Calculated properties

compound  space group  method  phonon-limited resistivity at 300 K [μΩ cm]
Nb2Mo2CN3  P2/m  GGA-PBEsol  17.3